fourfold vacancy beside Mg in polar HfO2 at Δμ(O) = −3 eV by VASP (HSE06 single points, Freysoldt) -> depth of the first electron 1.92 eV, optical depth of the first electron 3.22 eV